Calculated properties

Compound; Symmetry; Theory; Hole mass (harmonic mean over directions) [m_e]; Shear modulus (Hill average) [GPa]; Young's modulus (Hill average) [GPa]; Highest zone-centre vibration of the computed cell [cm⁻¹]; Energy of mixing from RbH and CsH in the Fm-3m structure [meV/atom]; Poisson's ratio (Hill average)
Cs3RbH4; No. 221; DFT-PBEsol; 0.602; 7.73; 18.65; 522.9; 7.860; 0.206